DFT results

Within DFT-HSE06, Hg$_4$SeS$_2$Te (Pm, #6) is found to have a mixing energy relative to Hg$_4$S$_3$Te and Hg$_4$Se$_3$Te in the Amm2 structure of 4.537 meV/atom.